compound, space group, system, method, remark, result
(11-20) ZnNi₂Co surface, R-3m, 7.5 Å film, r2SCAN, -, magnetization M 0.8 μB per atom
IrPS₃Se, C2/m, -, HSE06+D3, -, atomic volume 21 Å³/atom
AuPdPtMg, Pmmm, -, MGGAC, -, DOS within ~0.4 eV of E_F 0.480 states/eV per atom
Ni₃PdPt, C2/m, "neutral Pt-on-Ni antisite (Pt(Ni)) (next to 5 Ni, 5 Pd and 1 Pt), 30-atom cell, from the pure elements", r2SCAN, -, defect formation enthalpy ΔH_f -0.2 eV
(11-20) InSc₂S surface, R-3m, 5.3 Å film, MACE-MPA-0 (machine-learned potential), -, surface formation energy 1.0 J/m2
AuV₅, P2/m, -, HSE06, -, atomic volume 14 Å³/atom
Y2CuAs2, -, "(11-20) film, about 8 Å thick (on the ordered crystal's own axes), with Au for the outermost Cu", PBEsol, -, electron work function 4.1 eV
(001) YbCsI₃ surface, Pnma, 12.5 Å film, HSEsol, 4f levels left out, E_vac − E_CBM 2.3 eV
Ga₂Mn₂Si, -, "(0001) thin film, about 10 Å thick (on the ordered crystal's own axes), with Al for the outermost Ga", r2SCAN, -, DOS within ~0.2 eV of E_F 0.498 states/eV per atom; spin polarisation in the vicinity of the Fermi level -47.07 %; largest atomic spin magnetic moment 3.437 μB
Ga₃Ni₄Y₂Si, P-4m2, "neutral vacancy on the Ni sublattice (V(Ni)) (site 2 of 3), 30-atom cell", HSE06, -, DOS within ~0.4 eV of E_F 0.434 states/eV per atom
Cd3ZnS2Te2, P3m1, "(11-20) surface, 8.5 Å film", HSE06, -, calculated band-gap energy 2.4 eV
Hf₂GeSiO₈, Cmm2, "vanadium dopant on a Si site, 1 in 4", r2SCAN, -, ΔE_sub 0.2 eV
Fe₅Ge₃, Im-3m, -, PBEsol, -, B_0 230 GPa
ZnLa₄Mg, P4/mmm, "Ca dopant on a Mg site (Ca(Mg)), 1 in 4", rev-vdW-DF2, doubtful: it relaxed to a cell whose proportions differ from the given one's by over 8%, ΔE_sub 0.5 eV
In₂Ti₃Se₆, C2/m, -, GAM, doubtful: it includes the strain energy of another functional's geometry, formation energy per atom -0.5 eV atom⁻¹
(10-10) Sn₃NiRh₂La₃ surface, P-62m, 19.4 Å film, PBEsol, -, electron work function 2.7 eV
(110) Pt₂HfMgSb₂ surface, I-42d, 4.5 Å film, PBEsol, -, ionization potential 4.2 eV
MoWS₂Se₂, P-6m2, "Cr dopant on a W site (Cr(W)) (next to 6 S), 1 in 6", PBE0, -, calculated HOMO-LUMO energy gap ΔE_HL 0.630 eV
NiNaAsO₄, P-1, "neutral O self-interstitial (Oᵢ), 42-atom cell", r2SCAN, -, net spin magnetic moment per cell 12 μB; largest atomic spin magnetic moment 1.692 μB
(010) AlCu₄WTi₂ surface, P2₁/m, 8.4 Å film, r2SCAN+D3(BJ), doubtful: it includes the strain energy of another functional's geometry, surface formation energy 2.6 J/m2
Nb2CN, P3m1, -, PBEsol, -, DOS within ~0.4 eV of E_F 0.373 states/eV per atom
Pd3Sb2S2, I213, "neutral S vacancy, 28-atom cell, from the pure elements", r2SCAN, "doubtful: the cells may differ in a second way, such as a distortion that only some of them made, so their differences needn't come from the stated change", defect formation enthalpy ΔH_f 1.0 eV
LaAu2ZnGa, I-4m2, "(100) surface, 6.5 Å film", HSE06, -, electron work function 3.9 eV
Zn₂Sc, P-62m, -, rMS-RPBEl, -, DOS within ~0.4 eV of E_F 0.509 states/eV per atom